First-principles data

r2SCAN meta-GGA run on MgGeN2 [R-3m], -1.5% biaxial strain in the (10-10) plane (remark: without LO-TO splitting) finished: top zone-centre optical mode = 720 cm⁻¹
PET-MAD-S 1.6 (machine-learned potential) run on Ti3RuCN3 [R3m] (remark: doubtful: the cell is unstable against strain in DFT) finished: elastic constant C11 = 448.6 GPa, elastic constant C12 = 174.2 GPa, elastic constant C13 = 111.8 GPa, elastic constant C33 = 281.0 GPa, elastic constant C44 = -4.49 GPa
HISS run on CdSnPAs [I212121, no. 24], ε_biax = +1% in the (100) plane finished: mean atomic volume = 27 Å³ per atom
r2SCAN meta-GGA run on HfPtGe [P-62m, no. 189] finished: mean atomic volume = 17 Å³ per atom
MACE-MPA-0 (machine-learned potential) run on KHClI [Pm, no. 6] finished: mean atomic volume = 39 Å³ per atom
HSE06 hybrid DFT run on NiAuSn2 [P-3m1, no. 164] finished: lowest q = 0 optical phonon frequency ν_opt (minus sign if imaginary) = 87.30 cm⁻¹
DFT (PBEsol) run on PtCo2Pd [P4mm], on the lattice of FeCo2Pd (remark: without LO-TO splitting) finished: top zone-centre optical mode = 313 cm⁻¹
HSE06 hybrid DFT run on CaAg2Ga3 [P6/mmm, no. 191], at the lattice parameters of CaCu2Ga3 finished: electronic DOS in a window of about ±0.2 eV centered on the Fermi energy = 0.216 states/eV per atom